Simulation summary

Crystal	System	Method	Remark	Result
the aqueous oxidation of the Si-Si bond of Si(SiH3)(OH)2-SiH3 (a cluster model of silicon) by HO2⁻	2 further explicit waters, etchant at 1 mol/L, multistep oxidation	r²SCAN-D4/SMD//B3LYP-D4	this method missed its lab check; the change with temperature is unreliable	base-10 logarithm of the per-bond Eyring rate in s⁻¹ at 80 °C and an etchant concentration of 1 mol L⁻¹ 9.0
a 2-atom Au cluster on bare rutile TiO2(110)	lowest form found, unreacted with the surface	HSE06+D3(BJ)//r²SCAN+rVV10	the same calculation in r2SCAN+rVV10 missed its lab check; depends on the slab's thickness	binding energy per atom relative to isolated adatoms (positive = bound) 1.27 eV; adatom detachment energy (one atom, final state an isolated adatom) 2.55 eV; energy released per atom on forming the adsorbed cluster from free gas-phase atoms (positive if exothermic) 2.08 eV